Calculated properties

According to r2SCAN+rVV10, a free-standing (110) film of 10 cation layers cut from zinc blende (F-43m) GaN (orientation given in the axes of a 4.5 × 4.5 × 4.5 Å cell, both faces clean) (remark: not checked against measurements; the k-mesh can miss a band edge) has an electron affinity from the bulk CBM, averaged over both surfaces of 4.03 eV.